DFT results

Within DFT-r2SCAN, an O atom (bonded to 2 In, 1 Ga and 1 Zn; to 1 In, 1 Ga and 1 Zn without the defect; 3.74 Å from the defect) at an O vacancy holding two H (charge +2; as one H on metal and a hydroxyl; the missing O was bonded to 3 Zn; nearest metals Zn at 1.8 Å, Zn at 2.2 Å, Zn at 2.5 Å, Zn at 3.2 Å and In at 3.7 Å) in non-crystalline InGaZnO4 formed by cooling at 270 kelvin per picosecond (remark: not checked against measurements; a learned potential made the glass; without the cell's charged background, about 0.2 eV higher per unit of positive charge; with the core hole its sign may differ) is found to have an initial-state O 1s binding-energy shift (relative to its element's mean in the defect-free film) of 0.71 eV and an initial-state O 1s binding-energy shift (relative to the same atom without the defect) of 0.19 eV. Within DFT-r2SCAN, an O atom (bonded to 1 In, 1 Ga and 2 Zn; 3.45 Å from the defect) at interstitial H (charge -1; as a hydroxyl; nearest metals Ga at 2.5 Å, Ga at 2.6 Å, Zn at 2.7 Å, Zn at 2.7 Å and Zn at 3.0 Å) in amorphous In-Ga-Zn-O (In:Ga:Zn = 2:1:2) (remark: not checked against measurements; a learned potential made the glass; it may ionize in a larger cell; metals trap two of the electrons, and in HSE06 such forms are almost never as stable as charge +1; includes a lasting rearrangement of the glass; without the cell's charged background, about 0.2 eV higher per unit of positive charge; with the core hole its sign may differ) is found to have an initial-state O 1s binding-energy shift (relative to its element's mean in the defect-free film) of 0.18 eV and an initial-state O 1s binding-energy shift (relative to the same atom without the defect) of -0.29 eV.